{"compound": "Y₈Si₅C", "space_group": "No. 82", "method": "PBEsol", "formation energy from the elements [eV per atom]": -0.64}
{"compound": "Nb₂CrMn", "space_group": "No. 225", "system": "uniaxial strain ∥ [001]: -1%", "method": "r2SCAN", "average volume per atom [Å^3/atom]": 14.4}
{"compound": "LaRhNi", "space_group": "No. 74", "method": "PBEsol", "calculated band gap E_g [eV]": 0.00}
{"compound": "Cs2Na2Mg4SbAs3", "space_group": "I4mm", "system": "-2.4% biaxial strain in the (001) plane", "method": "PET-OMAD-S (machine-learned potential)", "E_strained − E_unstrained [meV per atom]": 6.244, "mean biaxial stress (tension positive) [GPa]": -1.455}
{"compound": "YCu₃Al₂", "space_group": "No. 191", "method": "HSE06", "average volume per atom [Å^3/atom]": 16.1}
{"compound": "Co5Pd", "space_group": "P-3m1", "system": "at 15 GPa", "method": "MEAM (force field)", "lowest optical phonon frequency at Γ (imaginary shown as negative) [1/cm]": 79.88}
{"compound": "alpha-PbO₂", "system": "uniaxial strain ∥ [100]: +1%", "method": "HSE12+SOC", "calculated direct gap E_g,dir [eV]": 0.830, "E_strained − E_unstrained [meV per atom]": 0.446, "uniaxial normal stress (compression negative) [GPa]": 1.070}
{"compound": "Zn₆TiO₈", "space_group": "No. 225", "method": "PBEsol+U", "ε(0)": 22.9}
{"compound": "LaNiZnGa2", "space_group": "I-4m2", "method": "r2SCAN", "remark": "without LO-TO splitting", "ω_max(Γ) [1/cm]": 227}
{"compound": "CaNbNO2", "space_group": "P4mm", "method": "HSE06", "formation energy from the elements [eV per atom]": -2.38}
{"compound": "TiMoCu", "space_group": "No. 129", "method": "r2SCAN", "formation energy from the elements [eV per atom]": -0.17}
{"compound": "Ga3B2As5", "space_group": "Imm2", "method": "r2SCAN", "formation energy from the elements [eV per atom]": -0.19}
{"compound": "Ta₃Te", "space_group": "No. 223", "method": "LAK", "DOS near E_F (about ±0.2 eV) [states/eV per atom]": 0.476}
{"compound": "SrGeF₆", "space_group": "No. 166", "method": "HSE06", "lowest optical phonon frequency at Γ (imaginary shown as negative) [1/cm]": 17.10}
{"compound": "CuPS₄", "space_group": "No. 2", "method": "rVV10", "incompressibility [GPa]": 19}
{"compound": "Mg2Be3STe4", "space_group": "R3m", "method": "HSE06", "calculated direct gap E_g,dir [eV]": 2.119}